Task: estimate the r²SCAN result for tetragonal LiSbSn in P4/nmm, No. 129.
Answer: volume 24.2 Å³/atom

Task: estimate the GGA-PBEsol result for rhombohedral ordered ScMgHg0.5Cd1.5 in R3m, No. 160.
Answer: ΔEf -0.35 eV atom⁻¹

Task: estimate the LDA against the same mixture result for orthorhombic GeMgZr in Pnma, No. 62 (compare: mixture).
Answer: energy above the competing phase assemblage in the local-density approximation 60 meV atom⁻¹

Task: estimate the PBEsol, Reuss's bound at 300 K result for TbNi2P2 in I4/mmm.
Answer: BR (300 K, PBEsol) 155.4 GPa

Task: estimate the HSE06 result for orthorhombic As2CdSr2 in Cmc21, No. 36.
Answer: calculated band gap 1.25 eV

Q: What does r2SCAN+rVV10 give for NaNbBr3Cl5 in P1?
A: The total (electronic + ionic) dielectric constant is 13.3.

Q: What does r²SCAN give for tetragonal ordered K0.5Li0.5BeF3 in I-42d, No. 122?
A: The ε∞ is 1.80.

Q: What does TASK give for CuSiSe2Br in Pmn21?
A: The calculated difference between the minimum direct gap and the fundamental gap with the TASK functional is 0.00 eV.

Q: What does r2SCAN+rVV10 give for monoclinic BaI6Pt in C2/c, No. 15?
A: The calculated band gap is 1.05 eV.

Task: estimate the LDA result for Li2CaF4 in I4/mmm (compare: mixture).
Answer: volume V calculated within the local density approximation (LDA) 9.78 Å³/atom and E_f (LDA) -3.597 eV atom⁻¹

Task: estimate the r2SCAN+rVV10 result for tetragonal Be2P2Sr in I4/mmm, No. 139.
Answer: net magnetization 0.00 Bohr magnetons per atom

Task: estimate the r2SCAN+rVV10 result for wurtzite FLi.
Answer: D_calc 2.21 g/cm³, energy relative to competing phases 44 meV atom⁻¹ and energy of cohesion 4.41 eV atom⁻¹
Experimentally, FLi (Fm-3m) has a cohesive energy of 854.33 kJ/mol (298.15 K, atomisation enthalpy at 298 K). Experimentally, FLi (cubic, Fm-3m) has a density of 2.635 g/cm³ (293 K).

Task: estimate the r2SCAN+rVV10 result for trigonal BiITe in P-3m1, No. 164.
Answer: volume 38.4 Å³/atom

Task: estimate the r²SCAN result for hexagonal ordered Na0.5Li2.5N in P6/mmm, No. 191.
Answer: net magnetization 0.00 Bohr magnetons per atom

Q: What does r²SCAN give for Sn2ClF3 in P213?
A: The D_calc is 4.57 g/cm³, the energy relative to competing phases is -16 meV atom⁻¹ and the energy of cohesion is 3.86 eV atom⁻¹.

Q: What does r²SCAN give for trigonal Cd5K34O24Si in P31m, No. 157?
A: The ΔEf is -1.38 eV atom⁻¹.

Task: estimate the r²SCAN result for orthorhombic AsGeRh2 in Pmn21, No. 31.
Answer: volume 15.3 Å³/atom

Q: What does r²SCAN give for tetragonal HfMo2O8 in P4/nnc, No. 126?
A: The net magnetization is 0.00 Bohr magnetons per atom.

Task: estimate the r2SCAN+rVV10 result for tetragonal ClCrS in I41md, No. 109.
Answer: largest atomic magnetic moment 2.79 μB, μ0M 0.60 T and energy change from FM to the most stable non-FM ordering 36 meV per magnetic atom

Task: estimate the r²SCAN result for orthorhombic FLaO5Ti2 in Pnma, No. 62.
Answer: ΔEf -3.63 eV atom⁻¹

Q: What does r²SCAN give for hexagonal BaGe3 in P63/mmc, No. 194?
A: The D_calc is 5.72 g/cm³, the energy relative to competing phases is 77 meV atom⁻¹, the energy of cohesion is 3.81 eV atom⁻¹ and the total DOS at the Fermi energy is 0.34 per eV per atom.

Task: estimate the r2SCAN+rVV10 result for triclinic GeLi2O5Si in P1, No. 1.
Answer: ΔEf -2.36 eV atom⁻¹

Q: What does r²SCAN give for Mg2InO2(BO3) in Pbam?
A: The CBM effective mass is 0.40 m_0.

Task: estimate the GGA-PBEsol result for VGa4 in Im-3m.
Answer: volume 18.7 Å³/atom

Q: What does PBEsol, quasi-harmonic to first order give for tetragonal MoTcZr8 in P4/m, No. 83?
A: The average linear thermal expansion coefficient at 300 K (PBEsol) is 7.0 ×10⁻⁶ K⁻¹, the mean linear CTE (300–1000 K, PBEsol) is 7.4 ×10⁻⁶ K⁻¹ and the average Grüneisen parameter at 300 K (PBEsol) is 1.13.

Q: What does DD-RSH-CAM with spin-orbit coupling give for tetragonal Ca4CdO5 in I4/m, No. 87?
A: The calculated bandgap difference (lowest direct − fundamental, DD-RSH-CAM) is 0.45 eV.

Q: What does r²SCAN give for tetragonal CrF4In in P4/mmm, No. 123?
A: The net magnetization is 0.00 Bohr magnetons per atom.

Q: What does r2SCAN+rVV10, for its lowest face give for ZrTe3 in P21/m?
A: The E_surf is 0.20 J/m² and the electron work function is 5.01 eV.

Task: estimate the r²SCAN result for Mg3Rh3Pb in R-3m.
Answer: net magnetization 0.00 Bohr magnetons per atom

Task: estimate the r²SCAN result for tetragonal Bi2Cs2O5 in P4/mmm, No. 123.
Answer: D_calc 7.10 g/cm³, energy relative to competing phases 89 meV atom⁻¹, energy of cohesion 3.48 eV atom⁻¹ and total DOS at the Fermi energy 0.12 per eV per atom

Q: What does r2SCAN+rVV10 give for monoclinic B2Br3H6Sb in Cm, No. 8?
A: The volume is 18.2 Å³/atom.

Q: What does r2SCAN+rVV10 give for Hg5As2Br4 in I-4?
A: The D_calc is 6.79 g/cm³ and the energy of cohesion is 1.76 eV atom⁻¹.